Simulation summary

crystal; symmetry; system; method; result; observed
intermetallic MnPd15Sn4; P4/mmm, No. 123; -; DFT (r2SCAN); bulk modulus 165 GPa; -
Al1 P3 Si1; Pnma, No. 62; (0 0 1) face; DFT (r2SCAN); ionization energy 5.33 eV; -
intermetallic Ti5Bi4; I4/m, No. 87; -; r2SCAN+rVV10; calculated band gap 0.00 eV; -
intermetallic Y2FeCo2; Cmce, No. 64; -; DFT (r2SCAN); "density 6.45 g/cm³; energy above competing phases 79 meV/atom; cohesive energy 4.53 eV/atom; states at Fermi level 0.67 per eV per atom"; -
barium vanadium oxide (Ba3V2O7); I4/mmm, No. 139; -; r2SCAN+U; energy of formation -2.91 eV/atom; -
O2 Sb2 Sr5; Ima2, No. 46; -; r2SCAN0; volume 29.3 Å³/atom; -
olivine-type sodium tetrafluoroberyllate; -; -; DFT (r2SCAN); calculated band gap 7.72 eV; -
lithium zinc indium selenide (LiZn2InSe4); I-42m, No. 121; (1 0 2) face; r2SCAN+rVV10; surface energy 0.57 J/m2; -
magnesium manganese titanium oxide (MgMnTi2O6); R3, No. 146; -; DFT (r2SCAN); volume 10.5 Å³/atom; -
intermetallic Mn4FeAl5; P4/mmm, No. 123; -; DFT (r2SCAN); net moment 0.00 μB/atom; -
silver nickel scandium oxide (Ag3Ni4ScO12); Im-3, No. 204; -; DFT (r2SCAN); "shear modulus 85 GPa; Young's modulus 225 GPa"; -
low-pressure magnesium boron nitride; -; -; DFT (r2SCAN); "density 2.41 g/cm³; energy above competing phases 16 meV/atom; cohesive energy 4.71 eV/atom"; density = 2.4 g/cm³ (hexagonal, Mg3BN3(I), low-pressure phase, calculated from lattice parameters)